[RPBE] Mg transport along the coincidence interface of Cu(111) with α-Al₂O₃(0001), Al-terminated, matched at 13:4 surface cells, rotated by 13.9°, Al2O3 strained by -4.2% and -4.2% (remark: the same calculation in r2SCAN missed its lab check; an idealized interface; metastable, as the host can rebuild around the defect; the cell's two interfaces act on each other across the thin layer): migration barrier of the pair of substitutional Mg and a vacancy on Cu sites (along [-101]) = 1.46 eV, migration barrier of the pair of substitutional Mg and a vacancy on Cu sites (along [1-21]) = 1.46 eV, migration barrier of the Mg interstitial or interstitialcy (along [-101]) = 1.17 eV, migration barrier of the Mg interstitial or interstitialcy (along [1-21]) = 1.17 eV